formula, case, functional, remark, transition level above valence band of monolayer WSe2 (+1/0) [eV]
an N vacancy near the interface of h-BN on monolayer WSe2, 1.9 Å into the h-BN from interface 1, r²SCAN+rVV10, one site in one model; one charge is only metastable; includes a wider rearrangement of the stack; the same calculation in HSE06 missed its lab check, 1.44